[binary-encounter-Bethe (BEB) theory on Hartree-Fock orbitals with an ωB97M-V threshold] gaseous Pt(OH)(dmap), name: (1-dimethylamino-2-propoxo)(hydroxo)platinum (remark: not checked against measurements): total EI cross section (50 eV) = 21.8 Å², total EI cross section (70 eV) = 23.7 Å², total EI cross section (100 eV) = 23.6 Å², total EI cross section (200 eV) = 19.4 Å², total EI cross section (500 eV) = 11.8 Å², total EI cross section (1000 eV) = 7.21 Å²
[binary-encounter-Bethe (BEB) theory on G0W0 levels//ωB97X-D3(BJ)] gaseous Al(SiH3)Cl, name: chloro(silyl)aluminium (remark: not checked against measurements): total EI cross section (50 eV) = 11.9 Å², total EI cross section (70 eV) = 11.7 Å², total EI cross section (100 eV) = 10.8 Å², total EI cross section (200 eV) = 7.85 Å², total EI cross section (500 eV) = 4.31 Å², total EI cross section (1000 eV) = 2.54 Å²
[binary-encounter-Bethe (BEB) theory on G0W0 levels//ωB97X-D3(BJ)] gaseous RuH(PF3)2, name: hydridobis(trifluorophosphine)ruthenium (remark: not checked against measurements): total EI cross section (50 eV) = 16.3 Å², total EI cross section (70 eV) = 18.3 Å², total EI cross section (100 eV) = 18.9 Å², total EI cross section (200 eV) = 16.4 Å², total EI cross section (500 eV) = 10.5 Å², total EI cross section (1000 eV) = 6.57 Å²
[binary-encounter-Bethe (BEB) theory on Hartree-Fock orbitals with an ωB97M-V threshold] gaseous PdCp2, name: bis(cyclopentadienyl)palladium (remark: not checked against measurements; a ground state's spin is unsure): total EI cross section (50 eV) = 25.6 Å², total EI cross section (70 eV) = 27.1 Å², total EI cross section (100 eV) = 26.4 Å², total EI cross section (200 eV) = 21.1 Å², total EI cross section (500 eV) = 12.5 Å², total EI cross section (1000 eV) = 7.63 Å²
[binary-encounter-Bethe (BEB) theory on G0W0 levels//ωB97X-D3(BJ)] gaseous Ru(CO)3(CNMe), name: tricarbonyl(methyl isocyanide)ruthenium (remark: not checked against measurements): total EI cross section (50 eV) = 21.2 Å², total EI cross section (70 eV) = 22.8 Å², total EI cross section (100 eV) = 22.7 Å², total EI cross section (200 eV) = 18.8 Å², total EI cross section (500 eV) = 11.4 Å², total EI cross section (1000 eV) = 7.00 Å²
[binary-encounter-Bethe (BEB) theory on G0W0 levels//ωB97X-D3(BJ)] gaseous HfCl(OH), name: chloro(hydroxo)hafnium (remark: not checked against measurements; the spin-orbit correction may lower a closed shell slightly too much): total EI cross section (50 eV) = 10.8 Å², total EI cross section (70 eV) = 11.0 Å², total EI cross section (100 eV) = 10.4 Å², total EI cross section (200 eV) = 8.09 Å², total EI cross section (500 eV) = 4.70 Å², total EI cross section (1000 eV) = 2.84 Å²
[binary-encounter-Bethe (BEB) theory on G0W0 levels//ωB97X-D3(BJ)] gaseous YI2, name: yttrium diiodide (remark: not checked against measurements): total EI cross section (50 eV) = 17.0 Å², total EI cross section (70 eV) = 16.4 Å², total EI cross section (100 eV) = 14.9 Å², total EI cross section (200 eV) = 10.7 Å², total EI cross section (500 eV) = 5.84 Å², total EI cross section (1000 eV) = 3.44 Å²
[binary-encounter-Bethe (BEB) theory on Hartree-Fock orbitals with an ωB97M-V threshold] gaseous CoCp(thf), name: (cyclopentadienyl)(tetrahydrofuran)cobalt (remark: not checked against measurements): total EI cross section (50 eV) = 23.8 Å², total EI cross section (70 eV) = 25.8 Å², total EI cross section (100 eV) = 25.7 Å², total EI cross section (200 eV) = 21.4 Å², total EI cross section (500 eV) = 13.1 Å², total EI cross section (1000 eV) = 8.14 Å²
[binary-encounter-Bethe (BEB) theory on G0W0 levels//ωB97X-D3(BJ)] gaseous RuCpEt(CO), name: carbonyl(cyclopentadienyl)(ethyl)ruthenium (remark: not checked against measurements): total EI cross section (50 eV) = 27.0 Å², total EI cross section (70 eV) = 28.4 Å², total EI cross section (100 eV) = 27.7 Å², total EI cross section (200 eV) = 22.1 Å², total EI cross section (500 eV) = 13.0 Å², total EI cross section (1000 eV) = 7.91 Å²